First-principles data

| compound | symmetry | method | remark | CBM effective mass [mₑ] | lab value |
|---|---|---|---|---|---|
| CuAlTi2O6 | R3 | AM05 | doubtful | 3.09 | - |
| zinc telluride ZnTe | P63mc, #186 | GLLB-SC | - | 0.11 | ZnTe (F-43m): electron mass = 0.12 m_e (average weighted mass) |
| Mg5S3Se2 | R3m, #160 | optB88-vdW | - | 0.23 | - |
| BaSrHfZrO6 | Pmmm, #47 | r2SCAN meta-GGA | - | 0.51 | - |